Simulation summary

We ran r²SCAN on ZnGaBO4 (R3) and found that its magnetic moment per atom is 0.00 Bohr magnetons per atom.
We ran r²SCAN on cubic CuNi3FeMn4Li3Ge4 (P-43m, #215) and found that its bulk elastic modulus is 108 GPa.